| Crystal | Symmetry | Case | Functional | Remark | Result |
|---|---|---|---|---|---|
| Hg$_{2}$Mg$_{3}$Se$_{5}$ | I$\bar{4}$m2 | - | r2SCAN and r2SCAN+rVV10 | - | optical dielectric constant 6.31; ionic dielectric constant 5.22; index of refraction (n) 2.51; Δn 0.171; reflectance R (hν < E$_{g}$) 0.185; clamped-ion polarisability 41.5 Å³ per formula unit |
| In$_{3}$AgP$_{2}$Te$_{2}$ | P$\bar{4}$m2 | - | r2SCAN+rVV10 | - | average on-site IFC (Ag) 58 N/m; average on-site IFC (In) 128 N/m; average on-site IFC (P) 153 N/m; average on-site IFC (Te) 119 N/m |
| NbBiO$_{4}$ | C2/c | conduction electrons | HSE06+SOC | - | thermoelectric power at 600 K and a carrier density of 1e+18 cm⁻³ -756 μV/K; thermoelectric power at 600 K and a carrier density of 1e+19 cm⁻³ -558 μV/K; thermoelectric power at 600 K and a carrier density of 1e+20 cm⁻³ -361 μV/K; thermoelectric power at 600 K and a carrier density of 1e+21 cm⁻³ -176 μV/K |
| InZnON | Pmc2$_{1}$ | - | r2SCAN+SOC | The undoped crystal's own electrons and holes change the coefficient by 10 μV/K or more up to 10¹⁸ per cm³ at 300 K, up to 10¹⁹ at 600 K and up to 10²⁰ at 900 K, and the second set's often at heavier doping and lower temperature too. Those values, of which some even have their sign reversed, hang on the gap, and on giving electrons and holes the same relaxation time. r2SCAN usually makes a gap too narrow. HSE06 gives these bands a gap of 1.10 eV | intrinsic carrier concentration at room temperature 1.4e+17 cm⁻³; intrinsic carrier concentration at 600 K 2.6e+18 cm⁻³; intrinsic carrier concentration at 900 K 9.5e+18 cm⁻³ |
| InBi$_{2}$Se$_{4}$ | R$\bar{3}$m | - | r2SCAN+rVV10 | - | calculated electronic band gap 0.0 eV |
| AgPdBF$_{6}$ | P1 | - | r2SCAN | - | NLO coefficient d$_{powder}$ 25.7 pm/V; maximum SHG coefficient d for parallel pump and harmonic polarizations 56.1 pm/V; Miller's rule coefficient Δ 3.597 pm/V |
| wurtzite CdSe | P63mc | - | r2SCAN+rVV10 | - | calculated energy gap of the non-polar reference 0.68 eV |
| MoWSe$_{3}$S | P3m1 | at a temperature of 600 K | r2SCAN+rVV10 | - | cubic anharmonic force as a percentage of the harmonic force at classical thermal displacements 17; 100 × τ$_{4ph}$⁻¹/τ$_{total}$⁻¹ for heat-carrying modes 5; Wigner coherence term as a percentage of total κ$_{L}$ 0.00 |
| CrMg$_{2}$CaN$_{4}$ | Pmn2$_{1}$ | hole carriers | r2SCAN+SOC | - | (PF/τ)_max (300 K) 17 ×10¹⁰ W/(m K² s); (PF/τ)_max (600 K) 32 ×10¹⁰ W/(m K² s); (PF/τ)_max (900 K) 36 ×10¹⁰ W/(m K² s) |
| Tc$_{2}$Sm$_{2}$O$_{7}$ | Fd$\bar{3}$m | - | r2SCAN | - | F$_{vib}$(50 K) 63 meV atom⁻¹; F$_{vib}$(100 K) 61 meV atom⁻¹; F$_{vib}$(200 K) 52 meV atom⁻¹; F$_{vib}$(298 K) 34 meV atom⁻¹; F$_{vib}$(600 K) -55 meV atom⁻¹; F$_{vib}$(1000 K) -230 meV atom⁻¹ |
| scheelite-type LaAsO$_{4}$ | - | conduction electrons | HSE06+SOC | - | thermoelectric power at 600 K and a carrier density of 1e+18 cm⁻³ -705 μV/K; thermoelectric power at 600 K and a carrier density of 1e+19 cm⁻³ -508 μV/K; thermoelectric power at 600 K and a carrier density of 1e+20 cm⁻³ -323 μV/K; thermoelectric power at 600 K and a carrier density of 1e+21 cm⁻³ -160 μV/K |
| Bi$_{2}$BaO$_{4}$ | C2/m | - | r2SCAN+rVV10 | - | atomic volume 19 Å3/atom |
| Nb$_{2}$ZrZnO$_{8}$ | P2 | hole carriers | HSE06+SOC | - | thermoelectric power at room temperature and a carrier density of 1e+18 cm⁻³ 712 μV/K; thermoelectric power at room temperature and a carrier density of 1e+19 cm⁻³ 514 μV/K; thermoelectric power at room temperature and a carrier density of 1e+20 cm⁻³ 317 μV/K; thermoelectric power at room temperature and a carrier density of 1e+21 cm⁻³ 138 μV/K |
| Sr$_{4}$SbNTe | Cmcm | - | r2SCAN+rVV10 | - | rms vibrational amplitude of strontium along a single axis at T = 298 K 0.110 angstrom; rms vibrational amplitude of antimony along a single axis at T = 298 K 0.100 angstrom; rms vibrational amplitude of nitrogen along a single axis at T = 298 K 0.100 angstrom; rms vibrational amplitude of tellurium along a single axis at T = 298 K 0.105 angstrom |
| Sr7Os4O19 | C2/m | - | r2SCAN | - | rms vibrational amplitude of strontium along a single axis at T = 298 K 0.091 angstrom; rms vibrational amplitude of osmium along a single axis at T = 298 K 0.061 angstrom; rms vibrational amplitude of oxygen along a single axis at T = 298 K 0.102 angstrom |
| Sr2Cu2ZnO2S2 | I4/mmm | - | r2SCAN+SOC | - | ratio of electrical conductivity to relaxation time at 900 K without doping 0.0021 ×10¹⁸ per Ω m s |